Calculated properties

Crystal	Space group	Method	Remark	Bulk modulus B [GPa]
La$_{4}$PtNi$_{2}$Pd	Pmm2	DFT (PBEsol)	-	74
Sr$_{2}$SCl$_{2}$	C2/m	HSE06+D3(BJ)	-	27
In$_{2}$Ga$_{2}$Al$_{3}$N$_{7}$	Cm	PET-OMAD-S (machine-learned potential)	-	171
MgGa2SnAs4	I-42m	r2SCAN meta-GGA	-	62
Au3CuSn3	R-3	DFT (PBEsol)	-	48
GaB$_{4}$As$_{5}$	Imm2	PET-OMat-S (machine-learned potential)	-	108
Ba$_{6}$MoW$_{3}$O$_{18}$	R3	PET-OMAD-S (machine-learned potential)	-	74
BeCdPb$_{2}$As$_{4}$	I$\bar{4}$2m	MACE-MPA-0 (machine-learned potential)	-	54
Cr$_{2}$MnZnF$_{8}$	C2/m	DFT (PBEsol)	not the ground state	86
Pb$_{6}$S$_{2}$TeSe$_{3}$	Cm	r2SCAN meta-GGA	-	43
BaPdGe	P2$_{1}$3	DFT (PBEsol)	-	64
Sc$_{2}$NiAl	P4/mmm	SevenNet-0 (machine-learned potential)	-	71
SrPd$_{2}$P$_{4}$	I4/mmm	DFT (PBEsol)	-	105
MgBeSn$_{2}$As$_{4}$	I$\bar{4}$	r2SCAN meta-GGA	-	60
Ag4Sn2Se5	R-3m	DFT (PBEsol)	-	60
UNiPt4	F-43m	MACE-MPA-0 (machine-learned potential)	-	223